Calculated properties

Li7TaO6 (R3, No. 146), (0001) in-plane biaxial strain of +1%
functional: DFT-PBE
hole mass (harmonic mean over directions): 1.180 m_e
energy relative to the unstrained cell: 1.006 meV/atom
mean in-plane stress, positive in tension: 1.662 GPa

Cd4TeS3 (P-43m, No. 215), +0.8% axial strain in the [111] direction
functional: PBE+D3(BJ)
hole mass (harmonic mean over directions): 0.233 m_e

MoSeTe (Pmmn, No. 59)
functional: DFT-PBEsol
hole mass (harmonic mean over directions): 1.427 m_e

Ga4Al2P3Sb3 (P-4m2), +2.4% uniaxial strain along [110]
functional: DFT-PBE
remark: doubtful: the gap is so narrow that the bands may be inverted
hole mass (harmonic mean over directions): 0.080 m_e

Ruddlesden–Popper Li2La2Ti3O10
functional: DFT-r2SCAN
hole mass (harmonic mean over directions): 1.376 m_e

tausonite (strontium titanium trioxide)
functional: DFT-PBEsol
remark: doubtful
hole mass (harmonic mean over directions): 1.115 m_e

potassium yttrium tetrafluoride (R-3m, No. 166)
functional: DFT-PBE
remark: doubtful
hole mass (harmonic mean over directions): 4.393 m_e

weberite-type Y3TaO7 (C2221, No. 20), (001) in-plane biaxial strain of +3%
functional: DFT-PBEsol
hole mass (harmonic mean over directions): 1.820 m_e
energy relative to the unstrained cell: 16.71 meV/atom
mean in-plane stress, positive in tension: 6.938 GPa